Computed values

| crystal | symmetry | case | method | remark | mass-weighted structural difference ΔQ = (Σ m_i ΔR_i²)^½ between charge states +5 and +4 [amu^½ Å] | largest atomic displacement between the +5 and +4 charge states [Å] |
|---|---|---|---|---|---|---|
| α-aluminium oxide | R-3c | substitutional sulfur impurity at the oxygen site, net spin 1 μB at charge +5 and 0 μB at charge +4 | HSE06 | it has rearranged away from the named sites; an unsure charge correction | 2.24 | 0.28 |